Computed values

| compound | system | theory | remark | initial-state chemical shift of the Ge 2p binding energy with respect to the defect-free host, averaged over 3 atoms located 2.4 Å from the center of the defect [eV] | initial-state Ge 2p core-level shift ΔEB with respect to the perfect crystal for the atom at 2.7 Å from the defect centre [eV] | initial-state chemical shift of the Ge 2p binding energy with respect to the defect-free host, averaged over 3 atoms located 3.7 Å from the center of the defect [eV] | initial-state chemical shift of the Ge 2p binding energy with respect to the defect-free host, averaged over 3 atoms located 4.0 Å from the center of the defect [eV] | initial-state chemical shift of the Ge 2p binding energy with respect to the defect-free host, averaged over 3 atoms located 4.3 Å from the center of the defect [eV] | initial-state chemical shift of the Ge 2p binding energy with respect to the defect-free host, averaged over 3 atoms located 4.4 Å from the center of the defect [eV] |
|---|---|---|---|---|---|---|---|---|---|
| Ge | substitutional S atom, using measured cell parameters, net charge 0 | DFT-r2SCAN | such values missed their lab check; one k-point can split like atoms by about 0.3 eV | 0.63 | -0.89 | 0.00 | 0.13 | 0.05 | -0.30 |